Simulation summary

We ran PBEsol0+SOC on In8Te3Se4S (space group Pm) and found that its calculated widest gap near the Fermi level is 1.508 eV and its calculated gap between filled and empty levels is 1.508 eV. When Ga8P3As5 (space group P2) is calculated with evGW0@r2SCAN (remark: doubtful: the step to a band edge, which was taken from another method's bands, may not hold here), the calculated widest gap near the Fermi level is 1.606 eV and the calculated gap between filled and empty levels is 1.606 eV. When a neutral native Ca interstitial in CaPS3 (space group R-3, no. 148) (40-atom simulation cell) is calculated with HSE06+D3(BJ) (remark: doubtful: the moment doesn't fit the electron count, so bands are partly filled on this k-mesh), the calculated widest gap near the Fermi level is 3.275 eV, the calculated gap between filled and empty levels is 0.000 eV, the net spin moment of the cell is 1 μB and the largest spin moment on one atom is 0.024 μB. Experiment gives undoped F3K3O3W (monoclinic, Cm) a band gap of 4.3 eV (298 K, minimum energy of interband transitions). When a Cl-on-O substitution in F3K3O3W (space group R3, no. 146) (substituted fraction x = 1/9) is calculated with RS-DDH (remark: doubtful), the calculated widest gap near the Fermi level is 4.989 eV. In the lab, undoped O5Ta2 (phase not stated) shows a band gap of 3.9 eV. We ran r2SCAN0 on an In-on-Ta substitution in O5Ta2 (space group Pmmn, no. 59) (x_In = 12.5%) (remark: doubtful: the moment doesn't fit the electron count, so bands are partly filled on this k-mesh) and found that its calculated widest gap near the Fermi level is 3.453 eV, its calculated gap between filled and empty levels is 0.000 eV, its net spin moment of the cell is 0.500 μB and its largest spin moment on one atom is 0.078 μB. We ran GGA-PBEsol on a neutral F-site vacancy (site 8 of 10) in CrF5SZn (space group P1, no. 1) (32-atom simulation cell) (remark: doubtful: the moment doesn't fit the electron count, so bands are partly filled on this k-mesh) and found that its calculated widest gap near the Fermi level is 0.679 eV and its calculated gap between filled and empty levels is 0.000 eV. We ran HSE on Mg substituting for Zn (site 1 of 4) in Cd3Zn4O7 (space group Cm) (1 in 12) and found that its calculated widest gap near the Fermi level is 1.300 eV and its calculated gap between filled and empty levels is 1.300 eV. When a neutral Y-site vacancy (site 1 of 2) in NaO2Y (space group C2/c, no. 15) (32-atom simulation cell) is calculated with HSE, the calculated widest gap near the Fermi level is 4.376 eV, the calculated gap between filled and empty levels is 0.222 eV, the net spin moment of the cell is 3 μB and the largest spin moment on one atom is 0.690 μB.